Task: estimate the WC result for Heusler NbRu2Al.
Answer: N(E) within ~0.4 eV of EF 0.126 states/eV per atom

Task: estimate the DFT-HSE06 result for a neutral vacant nickel site (Va_Ni) (4-fold site) in Ca2NbNi3As4 [P-4m2, tetragonal] (30-atom simulation cell).
Answer: N(E) within ~0.4 eV of EF 0.366 states/eV per atom

Task: estimate the DFT-PBEsol result for the neutral nitrogen interstitial (N_i) in Mg6Pd5Sn [C2/m, monoclinic] (24-atom simulation cell).
Answer: N(E) within ~0.4 eV of EF 0.320 states/eV per atom

Task: estimate the DFT-r2SCAN result for a neutral palladium self-interstitial (Pd_i) in CaYPd5Si2 [P4/mmm, tetragonal] (36-atom simulation cell).
Answer: N(E) within ~0.4 eV of EF 0.406 states/eV per atom

Task: estimate the DFT-r2SCAN result for hafnium at the molybdenum position (Hf_Mo) (next to 1 Mo, 3 Ta and 4 W) in Ta2W3Mo4 [P-3m1, trigonal] (site fraction 1/16).
Answer: N(E) within ~0.4 eV of EF 0.424 states/eV per atom

Task: estimate the AM05 result for Ca3Cu6As3Sb2P [P31m].
Answer: N(E) within ~0.4 eV of EF 0.575 states/eV per atom

Task: estimate the TASK result for TaPdTe5 [Cmcm, orthorhombic].
Answer: N(E) within ~0.4 eV of EF 0.277 states/eV per atom

Q: What does vdW-DF-C09 give for SrAu2ZnGa [I-4m2, tetragonal]?
A: The N(E) within ~0.4 eV of EF is 0.450 states/eV per atom.